DFT results

At the r²SCAN level, the Al2O3–largely disordered CaTi interface, interfacial oxygen 2 nm⁻² (remark: a learned potential made the glass) shows a metal work function after separation from the dielectric of 2.856 eV and an unrelaxed work of separation of 3.852 J/m².

According to r²SCAN, crystalline TaW on amorphous Al2O3 with 7 O/nm² between them (remark: a learned potential made the glass) has a metal work function after separation from the dielectric of 5.039 eV and an unrelaxed work of separation of 1.601 J/m².